{"formula": "InSbSn", "sg": "P3m1", "case": "interstitial silver", "xc": "r²SCAN+rVV10", "binding energy of one added Ag atom [eV]": -0.64, "volume that one added Ag atom takes up [Å³]": 20.0, "change of the cell's net moment with one Ag atom added [μB]": 0.00}
{"formula": "C₅NSc₁₂", "sg": "C2/m", "xc": "r2SCAN", "density [g/cm³]": 3.23, "energy above competing phases [meV/atom]": 14, "cohesive energy [eV/atom]": 5.78, "states at Fermi level [per eV per atom]": 0.41}